Simulation summary

cesium tantalum selenide Cs$_3$TaSe$_4$ (I$\bar{4}$2m), external pressure of 1.5 GPa / hybrid DFT (HSE06) / unit-cell parameter a: 7.437 Å / unit cell dimension c: 13.50 Å / theoretical density: 3.982 g/cm3 / mean NN distance: 2.780 Å / distance from tantalum to the closest atom in its first coordination shell: 2.381 Å / longest center-to-vertex distance in the Ta coordination polyhedron: 2.381 Å
Hf3FeRh2 (P4/mmm) / DFT (r2SCAN) / unit-cell parameter a: 3.217 Å / unit cell dimension c: 9.657 Å / theoretical density: 13.24 g/cm3 / mean NN distance: 2.759 Å / distance from rhodium to the closest atom in its first coordination shell: 2.775 Å / longest center-to-vertex distance in the Rh coordination polyhedron: 3.239 Å
lithium niobium oxide LiNb$_{13}$O$_{33}$ (C2/m) / hybrid DFT (HSE06) / unit-cell parameter a: 22.39 Å / b: 3.796 Å / unit cell dimension c: 15.41 Å / theoretical density: 4.424 g/cm3 / mean NN distance: 1.866 Å / ∠(a, c) of the conventional cell: 91.80 degrees
titanium platinum sulfide Ti$_3$PtS$_8$ (R$\bar{3}$m), external pressure of 3 GPa / r²SCAN+D3(BJ) / unit-cell parameter a: 6.706 Å / unit cell dimension c: 16.94 Å / theoretical density: 4.493 g/cm3 / mean NN distance: 2.394 Å / distance from platinum to the closest atom in its first coordination shell: 2.395 Å / longest center-to-vertex distance in the Pt coordination polyhedron: 2.395 Å